First-principles data

At the PET-OMat-S (machine-learned potential) level, Ga₃B₄P₇ (space group R3m, No. 160) shows a lowest optical-branch frequency at the BZ center (negative for an imaginary mode) of 58.73 cm-1, a mean κ_lat (T = 300 K) of 35.23 W/m-K, a lattice thermal conductivity κ⊥ (normal to c) at room temperature of 42.18 W/m-K, a κL along the c axis at room temperature of 21.31 W/m-K and a lattice thermal conductivity (κxx + κyy + κzz)/3 at room temperature with one isotope per element of 37.24 W/m-K.
According to r²SCAN+SOC, Ti₄CSb₂N (space group P3̄m1, No. 164) has a density of states N(E) averaged over approximately EF ± 0.2 eV of 0.563 states/eV per atom.
According to HSEsol, Fe₄La₃CaC₄ (space group I4mm, No. 107) has an average volume per atom of 16.5 Å³/atom.
At the EAM (force field) level, AgPd₇ (space group Fm3̄m, No. 225) shows an average volume per atom of 14.9 Å³/atom.
According to PET-OMAD-S (machine-learned potential), ordered Ge₀.₄Sn₀.₆ (space group R3m, No. 160) (biaxial ε∥ = +1.5%, (0001) plane) has an average volume per atom of 30.4 Å³/atom.
According to GGA-PBEsol, AlScB₄ (space group P6/mmm, No. 191) (m/n superlattice, m = 2, n = 2) has an electron-phonon resistivity at 300 K of 8.6 μΩ-cm.
According to rVV10, Ga₃InTe₃Se (space group P3m1, No. 156) (biaxial ε∥ = -1.5%, (0001) plane) has an average volume per atom of 30.9 Å³/atom.
According to AM05, SnZrBa₂O₆ (space group Fm3̄m, No. 225) (pressure: 1.5 GPa) has an average volume per atom of 14.2 Å³/atom.
At the HSE06 hybrid DFT level, Cu₃Rh₂ (space group R3̄m, No. 166) (biaxial ε∥ = +0.5%, (0001) plane) shows a theoretical Eg of 0.00 eV.
According to LAK, Cu₃Au₂ (space group R3̄m, No. 166) has a density of states N(E) averaged over approximately EF ± 0.2 eV of 0.272 states/eV per atom.
According to GGA-PBEsol, Hf3TiN (space group Pm-3m) has an isotropic Poisson ratio (VRH) of 0.254, a longitudinal acoustic velocity (polycrystalline average) of 4.972 km s⁻¹, a polycrystalline shear wave velocity of 2.856 km s⁻¹ and a Debye temperature (elastic) of 366.7 K.
At the HSE06 hybrid DFT level, Al₄ZnCdO₈ (space group R3m, No. 160) shows a theoretical Eg of 4.26 eV.
At the HSE06 hybrid DFT level, Hf3Ru2Ni (space group P4/mmm) shows a theoretical Eg of 0.00 eV.
According to HLE17, Ga₅Sb₃Se₃ (space group Pmm2, No. 25) has a conduction-band effective mass of 0.09 m_0.
At the DD-r²SCANH level, ZnCu₂SiS₂Te₂ (space group C2, No. 5) (biaxial ε∥ = +0.75%, (001) plane) shows a theoretical lowest direct bandgap of 1.835 eV.
At the GGA-PBEsol level, InAgRb₂F₆ (space group Fm3̄m, No. 225) shows an average volume per atom of 17.7 Å³/atom.
At the r²SCAN+SOC level, MoZr₅ (space group C2/m, No. 12) shows a density of states N(E) averaged over approximately EF ± 0.2 eV of 1.221 states/eV per atom.
According to OFR2, CaHgNi4 (space group F-43m) has a density of states N(E) averaged over approximately EF ± 0.2 eV of 1.180 states/eV per atom, a spin polarization near EF of -8.95 % and a largest on-site spin moment of 0.077 Bohr magnetons.
At the GGA-PBEsol level, ordered ScAs₀.₂₅Sb₀.₇₅ (space group Cmmm, No. 65) shows a bulk modulus B0 of 77 GPa.
According to DFT-LDA, Mg₄SiGeO₈ (space group P3m1, No. 156) has a conduction-band effective mass of 0.41 m_0.
At the rev-vdW-DF2 level, ZnCd₄S₄Se (space group R3m, No. 160) (biaxial ε∥ = +3.6%, (0001) plane) shows an average volume per atom of 26.5 Å³/atom.
At the GGA-PBEsol level, WMoN (space group Pmmn, No. 59) shows an average volume per atom of 11.8 Å³/atom.
At the SevenNet-0 (machine-learned potential) level, Ir₅Ta (space group Cmmm, No. 65) (biaxial ε∥ = +1.5%, (001) plane) shows a strain energy of 5.595 meV atom⁻¹ and an average in-plane normal stress (+ tensile, − compressive) of 3.891 GPa.
According to HSE06 hybrid DFT, LuCu2GaS4 (space group I-4) has a theoretical Eg of 2.64 eV.
At the DFT-LDA level, HgRuMo (space group I4mm, No. 107) shows a formation energy of 0.20 eV per atom.
According to r2SCAN meta-GGA, SrCs₂F₄ (space group I4/mmm, No. 139) (biaxial ε∥ = +0.5%, (001) plane) has an average volume per atom of 24.1 Å³/atom.
At the HSE06 hybrid DFT level, AlHBr (space group Immm, No. 71) (in the unit cell of TlHBr) shows a theoretical Eg of 2.45 eV.
According to PET-MAD-S 1.6 (machine-learned potential), YAlH6 (space group R-3m) has an elastic stiffness constant C44 of 11.95 GPa and an isotropic Poisson ratio (VRH) of 0.273.
At the r2SCAN meta-GGA level, GaAl2B2N5 (space group R3m) (-0.75% biaxial strain in the (0001) plane) (remark: without LO-TO splitting) shows an ω_max(Γ) of 1203 cm-1.
According to r²SCAN+D4, C₄O₆ (space group P2₁/c, No. 14) (pressure: 8 GPa) has an average volume per atom of 8.8 Å³/atom.
At the GGA-PBEsol level, Al₃P₂As (space group Pmn2₁, No. 31) shows a theoretical lowest direct bandgap of 1.162 eV.
At the GGA-PBEsol level, ZnRh₅ (space group P4/mmm, No. 123) (remark: without LO-TO splitting) shows an ω_max(Γ) of 245 cm-1.